Simulation summary

We ran hybrid DFT (HSE06) on a C vacancy near the interface of SiO2 on 4H-SiC(11-20) (0.8 Å into the 4H-SiC from interface 2, at a site bonded to 1 O + 3 Si) (remark: one site in one model; one charge is only metastable; the defect moves or rebonds away from this site; includes a wider rearrangement of the stack; this method missed its lab check) and found that its transition level above valence band of 4H-SiC (0/-1) is 3.80 eV, its transition level below conduction band of 4H-SiC (0/-1) is -0.66 eV, its transition level above valence band of amorphous SiO2 (0/-1) is 5.91 eV and its transition level below conduction band of amorphous SiO2 (0/-1) is 1.57 eV.
When the reaction HfCp(NMe2)3 → C11H22HfN3* + H* (by C-H scission; HfCp(NMe2)3 = (cyclopentadienyl)tris(dimethylamido)hafnium) at a full inhibitor layer of hexafluoroacetylacetone (enol) (bound by Hhfac → C5HO2F6* + ½ H2; 2.5 per nm²) on clean ruthenium (0001) surface (1.57 nm² supercell, gas pressure 10 Pa) is calculated with transition-state theory on optB88-vdW//r2SCAN+rVV10 (remark: not checked against measurements; a product has no bond to the surface, and might desorb; an unconfirmed saddle; the inhibitors move aside, over an unknown barrier; with estimated vibrations), the log10 of the reverse rate constant in s⁻¹ (250 °C) is 2.4.
When the first transition state in the aqueous oxidation of the Si-C bond of SiF3-CH3 (a cluster model of a low-k organosilicate) by H2O2 (3 further explicit waters, etchant at 1 mol/L, multistep oxidation; at this point: Si-O forms and H transfer) is calculated with B3LYP-D4/C-PCM, the Si-C distance (bond to the leaving group) is 1.860 Å, the magnitude of the imaginary frequency is 281 cm-1, the Si-O distance (forming bond) is 1.878 Å and the angle between the forming bond and the bond to the leaving group is 88 degrees.
We ran r2SCAN-D4//ωB97X-D3(BJ) on the gas-phase dissociative electron attachment e⁻ + Mg(allyl) → Mg + allyl⁻ (remark: not checked against measurements) and found that its thermochemical threshold energy at 0 K is 0.43 eV.
We ran transition-state theory on r2SCAN+rVV10 on the reaction SbH3(g) → SbH2* + H* (dissociative adsorption) at neighbouring atoms of two dimers in one row (bare Ge and bare Ge) on clean Ge(001)-2×1 (2.56 nm² cell) (remark: this method missed its lab check on barriers; a barrierless path may exist) and found that its log10 of the rate constant of crossing the barrier in s⁻¹ (from the adsorbed state, 300 °C) is 9.9, its log10 of the rate constant of crossing the barrier in s⁻¹ (from the adsorbed state, 400 °C) is 10.3 and its log10 of the rate constant of crossing the barrier in s⁻¹ (from the adsorbed state, 500 °C) is 10.5.
We ran LAK on r2SCAN geometries on a Ga atom (bonded to 4 O; 3.68 Å from the defect) at an O vacancy (charge +2; the missing O was bonded to 2 In and 1 Ga; nearest metals In at 2.3 Å, In at 2.3 Å, Ga at 2.4 Å, Zn at 2.6 Å and Zn at 3.4 Å) in amorphous oxide with a metal composition of In:Ga:Zn = 4:2:3 (remark: such values missed their lab check; a learned potential made the glass) and found that its quadrupole coupling C_Q of ⁷¹Ga is 13.2 MHz.
We ran r2SCAN with half a core hole on an O atom (neighbours In at 2.10 Å (which has 6 O), In at 2.11 Å (5 O), Zn at 2.14 Å (4 O), In at 2.18 Å (4 O); 2.7 Å from the defect) at an O vacancy (charge 0; the missing O was bonded to 3 In and 1 Zn; nearest metals Zn at 1.9 Å, In at 2.0 Å, In at 2.1 Å, In at 2.3 Å and In at 3.7 Å) in amorphous oxide with a metal composition of In:Ga:Zn = 4:1:1 (1 eV broadening applied, energy calibrant: measured ZnO peak) (remark: not checked against measurements; a learned potential made the glass; it may ionize in a larger cell) and found that its peak cross-section of the O K-edge absorption (1st of 4 peaks) is 0.93 Mb, its peak cross-section of the O K-edge absorption (2nd of 4 peaks) is 0.79 Mb, its peak cross-section of the O K-edge absorption (3rd of 4 peaks) is 0.76 Mb and its peak cross-section of the O K-edge absorption (4th of 4 peaks) is 0.58 Mb.
We ran HSE06 on r2SCAN geometries on 4H-SiC (P63mc) with a substitutional Ge concentration of 1.3×10²¹/cm³ (2.78% of C lattice sites) (periodically repeated neutral dopants, k site coordinated by 4 Si, r2SCAN lattice constants of the pristine host, site symmetry 3m, no SOC) (remark: not checked against measurements) and found that its theoretical band gap of the undoped host is 3.137 eV.
We ran RPBE on ThCr2Si2-type YIr2Si2 (remark: not checked against measurements) and found that its electron-phonon coupling constant λ is 0.335, its transport electron-phonon coupling constant λ_tr (along a) is 0.365, its transport electron-phonon coupling constant λ_tr (along c) is 0.328 and its logarithmic average phonon energy ω_log is 19.2 meV.
When the initial uptake of bis(2,4-dimethylpentadienyl)ruthenium after the inhibitor aniline (100 Pa; a full layer wherever it stays) on adsorbate-free Ru(0001) against non-crystalline Si3N4 with 4.3 NH2 and 4.3 NH per square nanometre (partial pressure of the precursor: 10 Pa) is calculated with transition-state theory on rev-vdW-DF2//r2SCAN+rVV10 (no better than guessing on published processes) (remark: this method missed its lab check on sticking probabilities; first steps on ideal surfaces, not a film's selectivity; one patch of a glass that a learned potential made; the slab has a lower form; this approach missed its lab check on selectivity; uptake on Ru(0001) may be too high), the log10 of the uptake rate on Ru(0001) over that on Si3N4 (150 °C) is 5.9, the log10 of the uptake rate on Ru(0001) over that on Si3N4 (250 °C) is 3.2 and the log10 of the uptake rate on Ru(0001) over that on Si3N4 (350 °C) is 2.2.
We ran scalar-relativistic ωB97M-V on a neutral Xe atom interacting with a neutral Hg atom in vacuum (lowest-lying state found, measured from the free-atom dissociation limit) (remark: not checked against measurements) and found that its interaction energy (0.9 Å apart) is 585.9 eV, its interaction energy (1 Å apart) is 372.6 eV, its interaction energy (1.1 Å apart) is 239.6 eV, its interaction energy (1.2 Å apart) is 156.5 eV, its interaction energy (1.3 Å apart) is 104.0 eV and its interaction energy (1.4 Å apart) is 70.32 eV.
When a (100) slab of NiSi (nickel monosilicide) (space group Pnma) (outer planes as cut: Si/Si/Ni/Ni at depths of 0.0/0.7/1.6/1.7 Å, axes: 5.2 × 3.4 × 5.6 Å) is calculated with rev-vdW-DF2 (remark: not checked against measurements), the surface energy (at mid-range chemical potentials) is 2.29 J/m2, the surface energy (Si-poor limit) is 2.45 J/m2 and the surface energy (Si-rich limit) is 2.14 J/m2.